Q: What does HSE06 give for Al4Ge3Os8Si6 (C2/c) (temperature: 300)?
A: The lattice thermal conductivity in its best direction at 300 K by the Boltzmann equation in HSE06 is 2.52 W/(m K), the mean lattice thermal conductivity with one isotope of each element at 300 K by the Boltzmann equation in HSE06 is 2.16 W/(m K), the share of the heat-carrying phonons' scattering that is by four-phonon collisions at 300 K by the Boltzmann equation in HSE06 is 16.2 %, the free path beyond which half of the heat is carried at 300 K by the Boltzmann equation in HSE06 is 10.4 nm, the lattice thermal conductivity along a at 300 K by the Boltzmann equation in HSE06 is 1.79 W/(m K) and the lattice thermal conductivity along b at 300 K by the Boltzmann equation in HSE06 is 2.52 W/(m K).

Task: estimate the HSE06 result for NaCuO2 (C2/m) (temperature: 300).
Answer: lattice thermal conductivity in its best direction at 300 K by the Boltzmann equation in HSE06 39.30 W/(m K), mean lattice thermal conductivity with one isotope of each element at 300 K by the Boltzmann equation in HSE06 17.26 W/(m K), share of the heat-carrying phonons' scattering that is by four-phonon collisions at 300 K by the Boltzmann equation in HSE06 16.7 %, free path beyond which half of the heat is carried at 300 K by the Boltzmann equation in HSE06 20.5 nm, lattice thermal conductivity along a at 300 K by the Boltzmann equation in HSE06 4.50 W/(m K) and lattice thermal conductivity along b at 300 K by the Boltzmann equation in HSE06 39.30 W/(m K)

Task: estimate the HSE06 result for AgAsGa2P4Si2 (P2_1).
Answer: lattice thermal conductivity in its best direction at 300 K by the Boltzmann equation in HSE06 13.50 W/(m K) and share of the lattice thermal conductivity in HSE06 at 300 K that is left in grains of 50 nm 19 %

Q: What does HSE06 give for Rh2O3 (Pbcn)?
A: The lattice thermal conductivity in its best direction at 300 K by the Boltzmann equation in HSE06 is 58.95 W/(m K).

Q: What does HSE06 give for PdPtS2 (Pmmm) (temperature: 300)?
A: The lattice thermal conductivity in its best direction at 300 K by the Boltzmann equation in HSE06 is 87.59 W/(m K), the mean lattice thermal conductivity with one isotope of each element at 300 K by the Boltzmann equation in HSE06 is 74.08 W/(m K), the share of the heat-carrying phonons' scattering that is by four-phonon collisions at 300 K by the Boltzmann equation in HSE06 is 8.0 %, the free path beyond which half of the heat is carried at 300 K by the Boltzmann equation in HSE06 is 182.4 nm, the lattice thermal conductivity along a at 300 K by the Boltzmann equation in HSE06 is 57.32 W/(m K) and the lattice thermal conductivity along b at 300 K by the Boltzmann equation in HSE06 is 87.59 W/(m K).

Q: What does HSE06 give for AlGeN3Zn (C222_1) (temperature: 300)?
A: The lattice thermal conductivity in its best direction at 300 K by the Boltzmann equation in HSE06 is 66.62 W/(m K), the mean lattice thermal conductivity with one isotope of each element at 300 K by the Boltzmann equation in HSE06 is 67.75 W/(m K), the share of the heat-carrying phonons' scattering that is by four-phonon collisions at 300 K by the Boltzmann equation in HSE06 is 2.3 %, the free path beyond which half of the heat is carried at 300 K by the Boltzmann equation in HSE06 is 450.8 nm, the lattice thermal conductivity along a at 300 K by the Boltzmann equation in HSE06 is 56.84 W/(m K) and the lattice thermal conductivity along b at 300 K by the Boltzmann equation in HSE06 is 63.01 W/(m K).

Q: What does HSE06 give for delafossite CuCoO2 (R-3m) (temperature: 300, grain: 20)?
A: The lattice thermal conductivity in its best direction at 300 K by the Boltzmann equation in HSE06 is 129.22 W/(m K), the mean lattice thermal conductivity with one isotope of each element at 300 K by the Boltzmann equation in HSE06 is 130.34 W/(m K), the share of the heat-carrying phonons' scattering that is by four-phonon collisions at 300 K by the Boltzmann equation in HSE06 is 11.4 %, the free path beyond which half of the heat is carried at 300 K by the Boltzmann equation in HSE06 is 141.0 nm, the lattice thermal conductivity along a at 300 K by the Boltzmann equation in HSE06 is 129.22 W/(m K) and the lattice thermal conductivity along b at 300 K by the Boltzmann equation in HSE06 is 129.22 W/(m K).

Q: What does HSE06 give for GeN2Zn (P-4m2) (temperature: 300, grain: 20)?
A: The lattice thermal conductivity in its best direction at 300 K by the Boltzmann equation in HSE06 is 81.97 W/(m K), the mean lattice thermal conductivity with one isotope of each element at 300 K by the Boltzmann equation in HSE06 is 90.33 W/(m K), the share of the heat-carrying phonons' scattering that is by four-phonon collisions at 300 K by the Boltzmann equation in HSE06 is 3.2 %, the free path beyond which half of the heat is carried at 300 K by the Boltzmann equation in HSE06 is 271.4 nm, the lattice thermal conductivity along a at 300 K by the Boltzmann equation in HSE06 is 81.97 W/(m K) and the lattice thermal conductivity along b at 300 K by the Boltzmann equation in HSE06 is 81.97 W/(m K).

Task: estimate the HSE06 result for zinc-blende TeZn (temperature: 300).
Answer: lattice thermal conductivity in its best direction at 300 K by the Boltzmann equation in HSE06 17.35 W/(m K), mean lattice thermal conductivity with one isotope of each element at 300 K by the Boltzmann equation in HSE06 18.01 W/(m K), share of the heat-carrying phonons' scattering that is by four-phonon collisions at 300 K by the Boltzmann equation in HSE06 19.1 %, free path beyond which half of the heat is carried at 300 K by the Boltzmann equation in HSE06 351.8 nm, lattice thermal conductivity along a at 300 K by the Boltzmann equation in HSE06 17.35 W/(m K) and lattice thermal conductivity along b at 300 K by the Boltzmann equation in HSE06 17.35 W/(m K)
In experiments on it, the thermal conductivity is 0.18 W/(cm K) (300 K, lattice part).

Task: estimate the HSE06 result for CoLiO4Si (Imma).
Answer: lattice thermal conductivity in its best direction at 300 K by the Boltzmann equation in HSE06 54.77 W/(m K)

Q: What does HSE06 give for ordered Ge0.5Si0.5 (P6_3mc) (temperature: 300)?
A: The lattice thermal conductivity in its best direction at 300 K by the Boltzmann equation in HSE06 is 108.45 W/(m K), the mean lattice thermal conductivity with one isotope of each element at 300 K by the Boltzmann equation in HSE06 is 146.16 W/(m K), the share of the heat-carrying phonons' scattering that is by four-phonon collisions at 300 K by the Boltzmann equation in HSE06 is 10.3 %, the free path beyond which half of the heat is carried at 300 K by the Boltzmann equation in HSE06 is 809.5 nm, the lattice thermal conductivity along a at 300 K by the Boltzmann equation in HSE06 is 108.45 W/(m K) and the lattice thermal conductivity along b at 300 K by the Boltzmann equation in HSE06 is 108.45 W/(m K).

Q: What does HSE06 give for PoTe3O12 (R-3) (temperature: 300)?
A: The lattice thermal conductivity in its best direction at 300 K by the Boltzmann equation in HSE06 is 44.05 W/(m K), the mean lattice thermal conductivity with one isotope of each element at 300 K by the Boltzmann equation in HSE06 is 36.26 W/(m K), the share of the heat-carrying phonons' scattering that is by four-phonon collisions at 300 K by the Boltzmann equation in HSE06 is 2.0 %, the free path beyond which half of the heat is carried at 300 K by the Boltzmann equation in HSE06 is 116.7 nm, the lattice thermal conductivity along a at 300 K by the Boltzmann equation in HSE06 is 31.62 W/(m K) and the lattice thermal conductivity along b at 300 K by the Boltzmann equation in HSE06 is 31.62 W/(m K).

Q: What does HSE06 give for NiPdO2 (Pmmm) (temperature: 300)?
A: The lattice thermal conductivity in its best direction at 300 K by the Boltzmann equation in HSE06 is 132.22 W/(m K), the mean lattice thermal conductivity with one isotope of each element at 300 K by the Boltzmann equation in HSE06 is 141.33 W/(m K), the share of the heat-carrying phonons' scattering that is by four-phonon collisions at 300 K by the Boltzmann equation in HSE06 is 4.4 %, the free path beyond which half of the heat is carried at 300 K by the Boltzmann equation in HSE06 is 191.5 nm, the lattice thermal conductivity along a at 300 K by the Boltzmann equation in HSE06 is 132.22 W/(m K) and the lattice thermal conductivity along b at 300 K by the Boltzmann equation in HSE06 is 130.59 W/(m K).

Task: estimate the HSE06 result for AlAs2Na3 (Ibam) (temperature: 300).
Answer: lattice thermal conductivity in its best direction at 300 K by the Boltzmann equation in HSE06 1.30 W/(m K), mean lattice thermal conductivity with one isotope of each element at 300 K by the Boltzmann equation in HSE06 1.06 W/(m K), share of the heat-carrying phonons' scattering that is by four-phonon collisions at 300 K by the Boltzmann equation in HSE06 22.6 %, free path beyond which half of the heat is carried at 300 K by the Boltzmann equation in HSE06 3.3 nm, lattice thermal conductivity along a at 300 K by the Boltzmann equation in HSE06 0.95 W/(m K) and lattice thermal conductivity along b at 300 K by the Boltzmann equation in HSE06 0.93 W/(m K)

Task: estimate the HSE06 result for MgSe2 (Pnnm) (temperature: 300).
Answer: lattice thermal conductivity in its best direction at 300 K by the Boltzmann equation in HSE06 8.36 W/(m K), mean lattice thermal conductivity with one isotope of each element at 300 K by the Boltzmann equation in HSE06 7.10 W/(m K), share of the heat-carrying phonons' scattering that is by four-phonon collisions at 300 K by the Boltzmann equation in HSE06 10.8 %, free path beyond which half of the heat is carried at 300 K by the Boltzmann equation in HSE06 27.7 nm, lattice thermal conductivity along a at 300 K by the Boltzmann equation in HSE06 6.48 W/(m K) and lattice thermal conductivity along b at 300 K by the Boltzmann equation in HSE06 5.50 W/(m K)

Q: What does HSE06 give for MnSnGeO6 (P312) (temperature: 300) (remark: without scattering by spins)?
A: The lattice thermal conductivity in its best direction at 300 K by the Boltzmann equation in HSE06 is 29.10 W/(m K), the mean lattice thermal conductivity with one isotope of each element at 300 K by the Boltzmann equation in HSE06 is 29.86 W/(m K), the lattice thermal conductivity along a at 300 K by the Boltzmann equation in HSE06 is 29.10 W/(m K), the lattice thermal conductivity along b at 300 K by the Boltzmann equation in HSE06 is 29.10 W/(m K) and the lattice thermal conductivity along c at 300 K by the Boltzmann equation in HSE06 is 28.45 W/(m K).

Task: estimate the HSE06 result for Bi5O15V3 (P1) (temperature: 300).
Answer: lattice thermal conductivity in its best direction at 300 K by the Boltzmann equation in HSE06 1.27 W/(m K), mean lattice thermal conductivity with one isotope of each element at 300 K by the Boltzmann equation in HSE06 0.99 W/(m K), share of the heat-carrying phonons' scattering that is by four-phonon collisions at 300 K by the Boltzmann equation in HSE06 17.2 %, free path beyond which half of the heat is carried at 300 K by the Boltzmann equation in HSE06 9.3 nm, lattice thermal conductivity along a at 300 K by the Boltzmann equation in HSE06 0.88 W/(m K) and lattice thermal conductivity along b at 300 K by the Boltzmann equation in HSE06 1.23 W/(m K)

Task: estimate the HSE06 result for orthorhombic-I HfO2 (temperature: 300).
Answer: lattice thermal conductivity in its best direction at 300 K by the Boltzmann equation in HSE06 15.69 W/(m K), mean lattice thermal conductivity with one isotope of each element at 300 K by the Boltzmann equation in HSE06 14.76 W/(m K), share of the heat-carrying phonons' scattering that is by four-phonon collisions at 300 K by the Boltzmann equation in HSE06 2.6 %, free path beyond which half of the heat is carried at 300 K by the Boltzmann equation in HSE06 69.8 nm, lattice thermal conductivity along a at 300 K by the Boltzmann equation in HSE06 15.69 W/(m K) and lattice thermal conductivity along b at 300 K by the Boltzmann equation in HSE06 13.49 W/(m K)
In the lab, HfO2 (phase not stated) shows a thermal conductivity of 1.1 W/(m K) (298 K).

Task: estimate the HSE06 result for Ga4O8Sn (C2/m) (temperature: 300).
Answer: lattice thermal conductivity in its best direction at 300 K by the Boltzmann equation in HSE06 19.39 W/(m K), mean lattice thermal conductivity with one isotope of each element at 300 K by the Boltzmann equation in HSE06 13.27 W/(m K), share of the heat-carrying phonons' scattering that is by four-phonon collisions at 300 K by the Boltzmann equation in HSE06 5.6 %, free path beyond which half of the heat is carried at 300 K by the Boltzmann equation in HSE06 51.4 nm, lattice thermal conductivity along a at 300 K by the Boltzmann equation in HSE06 8.41 W/(m K) and lattice thermal conductivity along b at 300 K by the Boltzmann equation in HSE06 19.39 W/(m K)

Task: estimate the HSE06 result for CoS (F-43m) (temperature: 300) (remark: without scattering by spins).
Answer: lattice thermal conductivity in its best direction at 300 K by the Boltzmann equation in HSE06 87.43 W/(m K), mean lattice thermal conductivity with one isotope of each element at 300 K by the Boltzmann equation in HSE06 88.31 W/(m K), lattice thermal conductivity along a at 300 K by the Boltzmann equation in HSE06 87.43 W/(m K), lattice thermal conductivity along b at 300 K by the Boltzmann equation in HSE06 87.43 W/(m K) and lattice thermal conductivity along c at 300 K by the Boltzmann equation in HSE06 87.43 W/(m K)

Task: estimate the HSE06 result for ordered Mg0.5Zn0.5S (I-42d) (temperature: 300).
Answer: lattice thermal conductivity in its best direction at 300 K by the Boltzmann equation in HSE06 15.57 W/(m K), mean lattice thermal conductivity with one isotope of each element at 300 K by the Boltzmann equation in HSE06 15.30 W/(m K), share of the heat-carrying phonons' scattering that is by four-phonon collisions at 300 K by the Boltzmann equation in HSE06 8.4 %, free path beyond which half of the heat is carried at 300 K by the Boltzmann equation in HSE06 190.1 nm, lattice thermal conductivity along a at 300 K by the Boltzmann equation in HSE06 14.39 W/(m K) and lattice thermal conductivity along b at 300 K by the Boltzmann equation in HSE06 14.39 W/(m K)

Task: estimate the HSE06 result for LuAlO3 (Pnma).
Answer: lattice thermal conductivity in its best direction at 300 K by the Boltzmann equation in HSE06 11.06 W/(m K)

Task: estimate the HSE06 result for Ir2O4Sr (P2_1/m) (temperature: 300).
Answer: lattice thermal conductivity in its best direction at 300 K by the Boltzmann equation in HSE06 30.88 W/(m K), mean lattice thermal conductivity with one isotope of each element at 300 K by the Boltzmann equation in HSE06 22.71 W/(m K), share of the heat-carrying phonons' scattering that is by four-phonon collisions at 300 K by the Boltzmann equation in HSE06 6.0 %, free path beyond which half of the heat is carried at 300 K by the Boltzmann equation in HSE06 51.0 nm, lattice thermal conductivity along a at 300 K by the Boltzmann equation in HSE06 30.87 W/(m K) and lattice thermal conductivity along b at 300 K by the Boltzmann equation in HSE06 29.11 W/(m K)

Task: estimate the HSE06 result for Al3CoO6 (R3) (temperature: 300).
Answer: lattice thermal conductivity in its best direction at 300 K by the Boltzmann equation in HSE06 38.11 W/(m K), mean lattice thermal conductivity with one isotope of each element at 300 K by the Boltzmann equation in HSE06 36.14 W/(m K), share of the heat-carrying phonons' scattering that is by four-phonon collisions at 300 K by the Boltzmann equation in HSE06 1.9 %, free path beyond which half of the heat is carried at 300 K by the Boltzmann equation in HSE06 73.6 nm, lattice thermal conductivity along a at 300 K by the Boltzmann equation in HSE06 35.10 W/(m K) and lattice thermal conductivity along b at 300 K by the Boltzmann equation in HSE06 35.10 W/(m K)

Q: What does HSE06 give for CrF6Rh (R-3) (temperature: 300) (remark: without scattering by spins)?
A: The lattice thermal conductivity in its best direction at 300 K by the Boltzmann equation in HSE06 is 25.37 W/(m K), the mean lattice thermal conductivity with one isotope of each element at 300 K by the Boltzmann equation in HSE06 is 19.45 W/(m K), the lattice thermal conductivity along a at 300 K by the Boltzmann equation in HSE06 is 16.48 W/(m K), the lattice thermal conductivity along b at 300 K by the Boltzmann equation in HSE06 is 16.48 W/(m K) and the lattice thermal conductivity along c at 300 K by the Boltzmann equation in HSE06 is 25.37 W/(m K).

Task: estimate the HSE06 result for Ca2O8Pt3 (R-3m) (temperature: 300).
Answer: lattice thermal conductivity in its best direction at 300 K by the Boltzmann equation in HSE06 36.83 W/(m K), mean lattice thermal conductivity with one isotope of each element at 300 K by the Boltzmann equation in HSE06 30.35 W/(m K), share of the heat-carrying phonons' scattering that is by four-phonon collisions at 300 K by the Boltzmann equation in HSE06 3.1 %, free path beyond which half of the heat is carried at 300 K by the Boltzmann equation in HSE06 136.0 nm, lattice thermal conductivity along a at 300 K by the Boltzmann equation in HSE06 36.83 W/(m K) and lattice thermal conductivity along b at 300 K by the Boltzmann equation in HSE06 36.83 W/(m K)

Task: estimate the HSE06 result for ordered Mg0.75Zn0.25TiO3 (R3) (temperature: 300).
Answer: lattice thermal conductivity in its best direction at 300 K by the Boltzmann equation in HSE06 6.34 W/(m K), mean lattice thermal conductivity with one isotope of each element at 300 K by the Boltzmann equation in HSE06 6.21 W/(m K), share of the heat-carrying phonons' scattering that is by four-phonon collisions at 300 K by the Boltzmann equation in HSE06 7.8 %, free path beyond which half of the heat is carried at 300 K by the Boltzmann equation in HSE06 52.3 nm, lattice thermal conductivity along a at 300 K by the Boltzmann equation in HSE06 6.34 W/(m K) and lattice thermal conductivity along b at 300 K by the Boltzmann equation in HSE06 6.34 W/(m K)

Q: What does HSE06 give for lithiowodginite (LiO8Ta3)?
A: The lattice thermal conductivity in its best direction at 300 K by the Boltzmann equation in HSE06 is 3.41 W/(m K).

Q: What does HSE06 give for GaO4Sb (Cmmm) (temperature: 300)?
A: The lattice thermal conductivity in its best direction at 300 K by the Boltzmann equation in HSE06 is 44.88 W/(m K), the mean lattice thermal conductivity with one isotope of each element at 300 K by the Boltzmann equation in HSE06 is 33.23 W/(m K), the share of the heat-carrying phonons' scattering that is by four-phonon collisions at 300 K by the Boltzmann equation in HSE06 is 4.9 %, the free path beyond which half of the heat is carried at 300 K by the Boltzmann equation in HSE06 is 60.9 nm, the lattice thermal conductivity along a at 300 K by the Boltzmann equation in HSE06 is 17.73 W/(m K) and the lattice thermal conductivity along b at 300 K by the Boltzmann equation in HSE06 is 35.87 W/(m K).

Task: estimate the HSE06 result for ordered Hf0.5Zr0.5O2 (I-4m2) (temperature: 300, grain: 20).
Answer: lattice thermal conductivity in its best direction at 300 K by the Boltzmann equation in HSE06 19.83 W/(m K), mean lattice thermal conductivity with one isotope of each element at 300 K by the Boltzmann equation in HSE06 16.08 W/(m K), share of the heat-carrying phonons' scattering that is by four-phonon collisions at 300 K by the Boltzmann equation in HSE06 9.0 %, free path beyond which half of the heat is carried at 300 K by the Boltzmann equation in HSE06 44.1 nm, lattice thermal conductivity along a at 300 K by the Boltzmann equation in HSE06 19.83 W/(m K) and lattice thermal conductivity along b at 300 K by the Boltzmann equation in HSE06 19.83 W/(m K)

Task: estimate the HSE06 result for LiCu2TaS4 (P-42m) (temperature: 300).
Answer: lattice thermal conductivity in its best direction at 300 K by the Boltzmann equation in HSE06 5.34 W/(m K), mean lattice thermal conductivity with one isotope of each element at 300 K by the Boltzmann equation in HSE06 4.21 W/(m K), share of the heat-carrying phonons' scattering that is by four-phonon collisions at 300 K by the Boltzmann equation in HSE06 13.8 %, free path beyond which half of the heat is carried at 300 K by the Boltzmann equation in HSE06 91.5 nm, lattice thermal conductivity along a at 300 K by the Boltzmann equation in HSE06 5.34 W/(m K) and lattice thermal conductivity along b at 300 K by the Boltzmann equation in HSE06 5.34 W/(m K)

Task: estimate the HSE06 result for BaGa3LiN4 (P2/m) (temperature: 300).
Answer: lattice thermal conductivity in its best direction at 300 K by the Boltzmann equation in HSE06 10.76 W/(m K), mean lattice thermal conductivity with one isotope of each element at 300 K by the Boltzmann equation in HSE06 5.89 W/(m K), share of the heat-carrying phonons' scattering that is by four-phonon collisions at 300 K by the Boltzmann equation in HSE06 9.0 %, free path beyond which half of the heat is carried at 300 K by the Boltzmann equation in HSE06 16.8 nm, lattice thermal conductivity along a at 300 K by the Boltzmann equation in HSE06 4.02 W/(m K) and lattice thermal conductivity along b at 300 K by the Boltzmann equation in HSE06 10.76 W/(m K)